Calculations on a C atom (bonded to H and 2 C, and to 2 Mo of the surface) of intact adsorbed CoCp2 on clean Mo(110) (coverage 0.89 × 10¹⁴ cm⁻²) with PBEsol ΔSCF on r2SCAN+rVV10 geometries (remark: not checked against measurements; partly dissociated, with a bond stretched by over 18%) yield a core-level C 1s binding-energy shift (relative to C bonded to 4 H in gaseous CH4, after adding the adsorbate-free surface's work function) of -1.83 eV.
Calculations on random substitution of aluminum by copper in CuAl (C2/m, No. 12) (concentration 24% on the aluminum sublattice, 12.0 per 100 sites overall, frozen ions, orientationally averaged) with r2SCAN + Kubo-Greenwood on PBEsol geometries (remark: not checked against measurements; a cell changed shape, which a film might not allow) yield a residual resistivity of 22.9 μΩ cm and a residual resistivity per defect concentration of 1.9 μΩ cm per % of sites.